Simulation summary

* InGaBN3 [Cm]: MACE-MPA-0 (machine-learned potential) E_form -0.18 eV per atom
* rhombohedral Sn₅Bi₃ intermetallic [R3m]: LDA E_form 0.02 eV per atom
* trigonal AuInSeTe [P3m1]: PBE+D3 E_form -0.07 eV per atom
* orthorhombic GaIn₂AsSb₂ [Imm2]: PBE (remark: doubtful: it includes the strain energy of another functional's geometry) E_form -0.15 eV per atom
* SnWO5 [Pmm2]: PBE (remark: doubtful: it includes the strain energy of another functional's geometry) E_form -1.77 eV per atom
* tetragonal zirconium chromium nitride ZrCrN₂ [P4/mmm]: PW91 (remark: doubtful: it includes the strain energy of another functional's geometry) E_form -1.07 eV per atom
* Ru7Cu [P4/mmm]: PET-OMat-S (machine-learned potential) E_form 0.50 eV per atom
* Ti2NiSi6 [Immm]: PBE E_form -0.28 eV per atom
* tetragonal Hf₂GeSiO₈ [I-4]: r²SCAN E_form -3.18 eV per atom
* orthorhombic NiAl₂ intermetallic [Immm]: LDA E_form -0.41 eV per atom
* monoclinic manganese platinum cobalt boride MnPt₂CoB₂ [Cm]: LDA (remark: doubtful: it includes the strain energy of another functional's geometry) E_form -0.10 eV per atom
* Y2Se2HI [Pmm2]: LDA (remark: doubtful: it includes the strain energy of another functional's geometry) E_form -1.67 eV per atom
* Sc3InAl2N6 [Cm]: r²SCAN E_form -1.47 eV per atom
* orthorhombic strontium tantalum niobium oxide SrTaNb₂O₆ [Amm2]: SCAN (remark: doubtful: it includes the strain energy of another functional's geometry) E_form -2.47 eV per atom
* tetragonal Hf₂NbCN₂ [I4mm]: MACE-MPA-0 (machine-learned potential) E_form -1.34 eV per atom
* cubic AuBe intermetallic [Pm-3m]: r²SCAN E_form -0.11 eV per atom